Simulation summary

DFT-PBEsol predicts that Al4Sb3P in #215 (-2% isotropic strain within the (001) plane) has a mean atomic volume of 26 A^3/atom.
MACE-MPA-0 (machine-learned potential) gives NbHf2VC4 in #47 (-2% isotropic strain within the (001) plane) a strain energy of 17.07 meV per atom and a direction-averaged in-plane stress σ_ip (positive for tension) of -12.29 GPa.